Simulation summary

At the r²SCAN level, BaBAsO5 (P3121) shows a Bader partial charge averaged over Ba sites of 1.70 e, a Bader partial charge averaged over B sites of 2.44 e, a Bader partial charge averaged over As sites of 2.82 e and a Bader partial charge averaged over O sites of -1.39 e.